Pt3GaO8 (platinum gallium oxide) (space group R-3m), neutral Ga(Pt), 24-atom supercell, referenced to the pure elements | optB88-vdW (remark: doubtful: it includes the strain energy of another functional's geometry) | formation energy: -2.4 eV